Computed values

SiO2 (space group P6_322), (11-20) in-plane biaxial strain of -1.5% by HSE06@PBE (remark: doubtful: the cell may not be fully relaxed) -> calculated band gap 7.3 eV; vs measured: unstrained SiO2 (α-quartz, P3121): band gap = 8.9 eV
Rb5PI2 (space group P4/mmm) by GGA-PBEsol -> E_f -0.8 eV atom⁻¹